- a-InGaZnO<sub>4</sub> (cooling rate 270 K/ps), O atom (bonded to 1 In and 3 Ga at 1.92 to 2.54 Å), no defects, quench #4: r2SCAN meta-GGA (remark: such values missed their lab check; a learned potential made the glass) electric quadrupole coupling constant C_Q of the O-17 nucleus 2.34 MHz, EFG asymmetry parameter η 0.20